Computed values

formula & symmetry & system & experiment & functional & remark & result \\
\hline
MgZnSSe & No. 160 & (11-20) face, 6.0 Å film & - & DFT-PBE & - & ionization energy 5.98 eV \\
tantalum(V) oxide & No. 65 & - & Ta2O5 (phase not stated): formation enthalpy -2048 kJ/mol (298 K) & MACE-MPA-0+D3(BJ) (machine-learned potential) & - & ΔE_f -3.02 eV per atom \\
ordered In0.5Ga0.5As & No. 8 & (010) face, 6.3 Å film & - & DFT-PBE & - & electron affinity (EA) 4.50 eV \\
Sn3PbSe4 & No. 221 & - & - & PET-MAD-S 1.6 (machine-learned potential) & - & V/N 28.0 Å^3/atom \\
CsKSiF6 & No. 216 & - & - & DFT (LDA) & - & bulk modulus K 27 GPa \\
Te4S5 & No. 1 & - & - & DFT (LDA) & - & bulk modulus K 31 GPa \\
Ge2Si3C3Sn2 & No. 156 & substitutional B impurity at the C site (site 1 of 3), 1 in 9 & - & DFT-PBEsol & - & DOS within ~0.4 eV of E_F 0.072 states/eV per atom \\
Sr2TiSnO6 & No. 87 & (100) face, 8.4 Å film & - & PBEsol+U & doubtful: it includes the strain energy of another functional's geometry & surface energy σ 1.33 J m-2 \\